At the HSE level, interstitial H in a stack of monoclinic HfO$_{2}$(001) sandwiched between TaN(001) electrodes (1.8 Å from the terminating plane of the electrode at interface 1, density per area 7.5×10¹³ cm⁻²) (remark: one site in one model; includes a wider rearrangement of the stack; not checked against measurements) shows a formation energy at the electrode's Fermi level (against H2 molecules) of -0.79 eV.
At the PBE0-D3(BJ)/SMD//B3LYP-D4 level, B-N bond breaking by HF(aq) in SiBN modeled as a B(OH)$_{2}$-NHSiH$_{3}$ cluster (explicit solvation by 3 further H2O, 1 mol dm⁻³ etchant, by an associative mechanism) (remark: this method missed its lab check) shows a Gibbs energy barrier at 25 °C (largest rise from the reactants or any minimum reached first) of 73.7 kJ/mol and a log10 of the Eyring rate per bond in s⁻¹ (25 °C, 1 mol/L of etchant) of -0.1.
At the ωB97M-V without VV10//ωB97X-D3(BJ) level, gaseous Cu(hfac) (name: (hexafluoroacetylacetonato)copper) shows a dipole moment of 2.86 D.
At the r2SCAN+rVV10 level, a C atom (in C5H13O2Si; bonded to 3 H and O; 2.1 Å above the adsorbate-free surface's top heavy atom) of the adsorbed product of the step N-H* + Si(nPr)(OMe)3 → N-Si(nPr)(OMe)2* + MeOH on β-Si$_{3}$N$_{4}$ (0001) facet functionalized with NH$_{2}$ at 6.0/nm² and NH at 6.0/nm² (at a coverage of 0.67/nm²) (remark: the product may have lower forms) shows a shortest bond length C-H of 1.09 Å, a longest bond length C-H of 1.10 Å and a bond length C-O of 1.42 Å.
At the r²SCAN level, an O atom (bonded to 2 Ga and 1 Zn; 1.90 Å from the defect) at interstitial H (charge -1; as a hydroxyl; nearest metals Ga at 2.3 Å, Ga at 2.4 Å, Ga at 2.7 Å, Zn at 2.7 Å and Zn at 2.7 Å) in InGaZnO$_{4}$ with an amorphous structure (remark: not checked against measurements; a learned potential made the glass; the structure isn't a minimum in HSE06; it may ionize in a larger cell; metals trap two of the electrons, and in HSE06 such forms are almost never as stable as charge +1; includes a lasting rearrangement of the glass; without the cell's charged background, about 0.2 eV higher per unit of positive charge; with the core hole its sign may differ) shows an initial-state O 1s binding-energy shift (relative to its element's mean in the defect-free film) of 0.25 eV and an initial-state O 1s binding-energy shift (relative to the same atom without the defect) of 0.23 eV.
At the rev-vdW-DF2//r2SCAN+rVV10 level, the etch step *HfF5 + *O + HF(g) + HF(g) → *HfF5-F + *O-H + HF(g) (HF splitting its H-F bond over HfF5 and O, with a second HF as the proton's relay) on amorphous HfO2 with 6.7 F per nm² (at a site where one Hf atom starts bonded to F at 1.89, F at 2.06, F at 2.09, F at 2.15, F at 2.16, O at 1.96 Å, 1.19 nm² cell) (remark: not checked against measurements; one patch of a glass that a learned potential made; one site of one small amorphous model; the barrier may be largely the molecule's release from another site; the surface is metastable, as it has a lower form) shows an activation barrier (from the adsorbed state) of 0.53 eV, a transition-state energy (relative to the separated reactants) of -0.75 eV and a reverse barrier (from an intermediate) of 0.57 eV.
According to LAK + Boltzmann transport with a constant relaxation time, AgMo$_{6}$Te$_{6}$ in C2/m (r2SCAN-optimized geometry with lattice parameters b < c < a) (remark: the same calculation in r2SCAN missed its lab check on Hall coefficients for a constant mean free path; without dispersion, so weakly bound layers or chains may lie too far apart; the mean Hall coefficient's sign depends on the scattering that is assumed; so anisotropic that a polycrystal's value can lie far from the mean) has an ordinary weak-field Hall coefficient at 295 K (negative if electron-like) (averaged over directions) of -2.60 ×10⁻¹⁰ m³/C.
At the RPBE + Boltzmann transport with electron-phonon scattering level, Cs in Fm-3m shows a phonon-limited resistivity at 295 K of 24.1 μΩ cm and an electron mean free path at 295 K, as ρλ over the phonon-limited resistivity of 13.7 nm.
At the LC-ωPBE-D3(BJ)/SMD//B3LYP-D4 level, the aqueous cleavage of the Si-O bond of Si(CH3)3-OSi(OH)3 (a cluster model of a silylated oxide or low-k film) by water (helped by NH3) (3 further explicit waters, etchant at 1 mol/L, an alternative to the lowest path found, associative path) (remark: this method missed its lab check) shows a Gibbs energy barrier at 25 °C (largest rise from the reactants or any minimum reached first) of 101.2 kJ/mol.
According to B3LYP-D4/C-PCM, the third TS of the aqueous Si(NH$_{2}$)$_{3}$-N(CH$_{3}$)SiH$_{3}$ + HF reaction (Si-N bond-breaking pathway, cluster model of SiCN) (3 further explicit waters, etchant at 1 mol/L, associative path; at this point: H transfer) has a Si-N distance (bond to the leaving group) of 2.091 Å and a magnitude of the imaginary frequency of 748 cm-1.
At the r²SCAN level, a Zn atom (with a share of the trapped electrons; neighbours O at 2.04, 2.07 and 2.11 Å; nearest metal Zn at 2.67 Å; 1.57 Å from the defect) at an O vacancy holding one H (charge -1; as H on metal; the missing O was bonded to 1 Ga and 2 Zn; nearest metals Zn at 1.6 Å, Zn at 1.7 Å, Zn at 2.1 Å, Zn at 2.2 Å and Zn at 3.3 Å) in amorphous In-Ga-Zn oxide (In:Ga:Zn = 1:1:4) (remark: not checked against measurements; a learned potential made the glass; it may ionize in a larger cell; metals trap two of the electrons, and in HSE06 such forms are almost never as stable as charge +1; includes a lasting rearrangement of the glass; without the cell's charged background, about 0.2 eV higher per unit of positive charge; with the core hole its sign may differ) shows an initial-state Zn 1s binding-energy shift (relative to its element's mean in the defect-free film) of 0.64 eV and an initial-state Zn 1s binding-energy shift (relative to the same atom without the defect) of 0.82 eV.
According to rev-vdW-DF2, the reaction SiCH3* + H* → CH4* + Si* on Si-terminated PtSi(011) (axes b < a < c) has a C-Si distance in the transition state (breaking bond) of 2.38 Å, a C-H distance in the transition state (forming bond) of 1.48 Å, a magnitude of the transition state's imaginary frequency (rigid slab) of 1288 cm-1, a net Bader charge on the adsorbate in the transition state of 0.23 e and a zero-point correction to the forward barrier of -0.08 eV.
According to HSE, an In atom (bonded to 3 O at 2.06 to 2.19 Å and 1 N at 2.16 Å; bonded to the added N; 1.0 Å into the amorphous Al2O3 from the interface) at an O vacancy with added N (charge -1; 2.6 Å into the amorphous Al2O3 from the interface) in a stack of all-amorphous Al$_{2}$O$_{3}$-on-InGaZnO$_{4}$ stack (remark: one small model of the interface; includes a wider rearrangement of the stack) has an intrinsic-atomic-orbital (IAO) charge of In (ground state) of 1.28 e.
According to LAK on r2SCAN geometries, Ge (Fd-3m) with B on 0.781% of the Ge sites (3.4×10²⁰ cm⁻³) (periodic array of neutral dopants, at the undoped r2SCAN lattice, no spin-orbit coupling, conduction band edge taken at L) (remark: the same calculation in HSE06 missed its lab check) has a rise of the absorption edge of 0.386 eV, an optical effective mass of the holes of 0.281 m_e and a unscreened plasma energy of 1.29 eV.
According to r²SCAN, a Zn atom (bonded to 4 O; 3.88 Å from the defect) at interstitial H (charge -1; as a hydroxyl; nearest metals Zn at 2.5 Å, In at 2.7 Å, Ga at 2.8 Å, In at 2.8 Å and In at 3.0 Å) in amorphous indium gallium zinc oxide with an atomic ratio of In:Ga:Zn = 1:3:2 (remark: such values missed their lab check; a learned potential made the glass; metals trap two of the electrons, and in HSE06 such forms are almost never as stable as charge +1; includes a lasting rearrangement of the glass) has a quadrupole coupling C_Q of ⁶⁷Zn of 16.9 MHz and a field-gradient asymmetry η of 0.74.
According to r2SCAN+rVV10, the band of the bend of OH bonded to Si (the 3rd highest in wavenumber of 4 such; one mode per cell) at the reacting site after the step O-H* + O-MoCl4* → (O)2MoCl3* + HCl (earlier: MoCl5 binds at O-H and loses Cl as HCl) on SiO$_{2}$ (amorphous, surface OH: 4.1 nm⁻²) (cell covering 1.5 square nanometres) (remark: such values missed their lab check in r2SCAN+rVV10; one small patch, and a learned potential made the glass; the product may have lower forms) has a harmonic wavenumber of 867 cm-1.
At the HSE06 (partly with r2SCAN force constants) + T-matrix and Boltzmann transport level, a W dopant on a Si site in 4H-SiC in P6$_{3}$mc (4H polytype, quasi-cubic Si site, charge q = 0, spin moment 2 μ$_{B}$, defect density 1 × 10²⁰ cm⁻³) (remark: the same calculation in r2SCAN missed its lab check; leaves out scattering by the defect's spin or reorientation; from a small supercell, whose images affect the defect strongly) shows a mean phonon-defect scattering rate from the mass change alone (2 THz) of 3.5 ns⁻¹, a mean phonon-defect scattering rate from the mass change alone (3 THz) of 41 ns⁻¹, a mean phonon-defect scattering rate from the mass change alone (4 THz) of 590 ns⁻¹, a mean phonon-defect scattering rate from the mass change alone (6 THz) of 140 ns⁻¹, a mean phonon-defect scattering rate from the mass change alone (8 THz) of 62 ns⁻¹ and a mean phonon-defect scattering rate from the mass change alone (12 THz) of 68 ns⁻¹.
At the r2SCAN molecular dynamics level, one impact of a neutral 8 eV He atom on bare W(100) slab (incidence ⊥ surface, top-layer W 1.36 Å off the incident axis, another W 1.23 Å off it at depth 1.5 Å, slab T = 0 K, depth from the top host atom (+ below, − above)) (remark: one trajectory, not a mean) shows a distance from the projectile to its nearest atom (at 0.7 fs) of 3.50 Å, a distance from the projectile to its nearest atom (at 4 fs) of 2.91 Å, a distance from the projectile to its nearest atom (at 7.3 fs) of 2.35 Å, a distance from the projectile to its nearest atom (at 10.8 fs) of 1.86 Å, a distance from the projectile to its nearest atom (at 14.6 fs) of 1.53 Å and a distance from the projectile to its nearest atom (at 19.1 fs) of 1.70 Å.
At the r2SCAN-D4//ωB97X-D3(BJ) level, the removal of SiH$_{3}$ from gaseous Ir(SiH$_{3}$)(CO)$_{3}$ to leave Ir(CO)$_{3}$ (remark: not checked against measurements) shows a bond dissociation energy at 0 K of 2.95 eV.
According to r2SCAN-D4//rev-vdW-DF2, the sublimation Zn2(C6H12NS2)4(s) → Zn2(C6H12NS2)4(g) (C6H12NS2 has SMILES CCN(C(=S)[S-])C(C)C) (molecular crystal, space group P21/c, 2 formula units per primitive cell) (remark: the same calculation in rev-vdW-DF2 missed its lab check on differences between like compounds) has a static sublimation energy (no vibrations) of 225.9 kJ/mol, a sublimation enthalpy at 298 K of 224.3 kJ/mol and a D4 dispersion part of the static sublimation energy of 140.6 kJ/mol.
At the r²SCAN level, a Ga atom (neighbours O at 1.81, 1.83, 1.85 and 1.92 Å; nearest metal Zn at 2.78 Å; 3.01 Å from the defect) at interstitial H (charge 0; as H on metal; nearest metals Zn at 1.7 Å, Zn at 2.0 Å, Ga at 3.0 Å, Ga at 3.1 Å and Ga at 3.1 Å) in amorphous gallium-zinc oxide (1:1 Ga:Zn) (remark: a learned potential made the glass; this form is never the stable one in HSE06) shows a net s spin on the atom (in its PAW sphere) of -0.001 electrons, a net p spin on the atom (in its PAW sphere) of -0.002 electrons and a net d spin on the atom (in its PAW sphere) of 0.002 electrons.
According to ωB97M-V//ωB97X-D3(BJ), the gas-phase dissociation Al(AsH3) → Al + AsH3 (remark: not checked against measurements) has a bond dissociation energy at 0 K of 0.15 eV.
According to HSE06 on r2SCAN+rVV10 geometries, a free-standing (011) film of 8 cation layers cut from polar orthorhombic (Pca21) Hf0.5Zr0.5O2 (polar axis c, Hf and Zr in alternate planes, at +3% biaxial strain, bare, faces named by its polarization as cut) (remark: not checked against measurements; the film left that phase as it relaxed, and what it became depends on the search) has an excess energy per surface area (mean of both faces, relative to the equally strained crystal) of 1.247 J/m², an energy relative to the bulk monoclinic (P21/c) phase without strain of 515.0 meV per cation and a vacuum level at the polarization's positive face minus that at its negative face of -0.01 eV.
According to ωB97X-D3(BJ), gaseous c-C4H6F2⁺ (doublet, cation of: 1,1-difluorocyclobutane) has a zero-point energy of 2.542 eV.
According to transition-state theory on rev-vdW-DF2//r2SCAN+rVV10, the reaction SiMe3Cl → SiMe3* + Cl* (SiMe3Cl = chlorotrimethylsilane) on bare TiN(100) (1.16 nm² cell, gas at 10 Pa) (remark: this method missed its lab check on sticking probabilities; its electronic state is in doubt) has a Arrhenius activation energy of the reaction from the adsorbed state (250 °C) of 0.88 eV, a log10 of the rate constant of the reaction from the adsorbed state in s⁻¹ (250 °C) of 3.9, a log10 of the reverse rate constant in s⁻¹ (250 °C) of 3.0 and a log10 of the forward rate per site in s⁻¹, ignoring the reverse reaction (250 °C) of -3.4.
At the r2SCAN-D4//ωB97X-D3(BJ) level, gaseous TaO(NH2) (name: amidooxotantalum) shows an electronic energy of the triplet relative to the singlet of 0.22 eV.
According to scalar-relativistic MP2, an isolated pair of neutral He and Zr atoms (lowest electronic state found, head-on collision, by centre-of-mass energy) (remark: not checked against measurements) has a distance of closest approach (at 1 eV) of 1.733 Å, a distance of closest approach (at 3 eV) of 1.449 Å, a distance of closest approach (at 10 eV) of 1.175 Å, a distance of closest approach (at 30 eV) of 0.912 Å, a distance of closest approach (at 100 eV) of 0.642 Å and a distance of closest approach (at 300 eV) of 0.441 Å.
At the r2SCAN on r2SCAN+rVV10 geometries level, a C atom (in C4H12N, which has no bond to the surface; bonded to 3 H and C) of reacted BuNH2 (turned into C4H12N (with H from the slab, with no bond to the surface)) on hydroxylated anatase TiO2(001), with 4.7 terminal OH per nm² (coverage 0.78 per nm²) (remark: the real surface's full reconstruction is left out; other products may be lower) shows a Bader charge of C (ground state) of 0.02 e, a Bader charge of C (with the core hole, counting its charge) of -1.08 e and an adsorbate's gain of Bader electrons with the core hole (which overstates the charge transfer) of 0.04.
According to CCSD(T)//ωB97X-D3(BJ), gaseous GeHF3 (name: trifluorogermane) has a vertical ionization energy of 14.54 eV.
At the rev-vdW-DF2 level, H atom transfer from adsorbed CH$_{3}$CCHCCH$_{3}$ to the Al-terminated θ-CuAl$_{2}$(001) surface, leaving CH$_{3}$CCHCCH$_{2}$* (remark: not checked against measurements) shows a reaction energy (each species adsorbed separately) of 0.12 eV.
At the RPBE//rev-vdW-DF2 level, δ-Ni$_{2}$Si(100) (axes b < a < c), Ni-terminated: cyclo[CH(SiI$_{2}$)CHCHCHCH]* → cyclo[CH(SiI)CHCHCHCH]* + I* shows an activation barrier from the adsorbed reactant of 0.07 eV.
At the HSE06 ΔSCF on r2SCAN geometries level, the metal atom (of those within 4 Å) whose 1s level changes most at interstitial H (charge +1) in amorphous gallium-zinc oxide (1:2 Ga:Zn) (remark: not checked against measurements; a learned potential made the glass; without the cell's charged background, about 0.2 eV higher per unit of positive charge; most sites include a lasting rearrangement of the glass) shows a core-level Ga 2p binding-energy shift (relative to its element's mean in the defect-free film, mean over 5 sites where that is Ga) of 0.14 eV, a core-level Ga 2p binding-energy shift (relative to its element's mean in the defect-free film, lowest of 5 sites where that is Ga) of -0.14 eV and a core-level Ga 2p binding-energy shift (relative to its element's mean in the defect-free film, highest of 5 sites where that is Ga) of 0.47 eV.